r2SCAN+rVV10 predicts that a surface O atom (bonded to 3 Al, and to Ga of the adsorbate; 2.0 Å below the adsorbate-free surface's top heavy atom) beside intact adsorbed GaMe3 on amorphous Al2O3 with 7.2 F atoms/nm² (adsorption density 0.90 nm⁻²) (remark: one small patch, and a learned potential made the glass; the surface is metastable, as it has a lower form; at best metastable, as a reacted form is lower; a bond of the surface opens) has a d_min(O–Al) of 1.81 Å, a max. O-Al bond distance of 1.92 Å and an O–Ga bond length to the adsorbate of 2.16 Å.